With RPBE, we obtain for a single Cu adatom on Cu(111) with Si in a quarter of its top layer (remark: not checked against measurements; the added element's arrangement is assumed) a minimum activation energy for surface diffusion by hopping of 0.244 eV.

With GGA-PBEsol, we obtain for a single Ag adatom on a pseudomorphic monolayer Ag film on Ru(0001) (remark: not checked against measurements; the added element's arrangement is assumed) a minimum activation energy for surface diffusion by hopping of 0.050 eV.

Calculations on a single Ru adatom on Ag(110) with r2SCAN+rVV10 (remark: this method missed its lab check on barriers; the adatom is metastable, as it's lower once it enters or rearranges the surface) yield a minimum activation energy for surface diffusion by hopping of 0.444 eV, an E$_{d}$ (hopping, second easiest direction) of 1.634 eV and an energy barrier for the exchange mechanism with a surface atom of 0.334 eV.

With GGA-PBEsol, we obtain for a single Cu adatom on Mo(110) with Ti in a quarter of its top layer (remark: not checked against measurements; the added element's arrangement is assumed) a minimum activation energy for surface diffusion by hopping of 0.428 eV.